{"compound": "Mg3PoSe2", "space_group": "#36", "method": "r2SCAN+rVV10", "mean atomic volume [Å3/atom]": 29}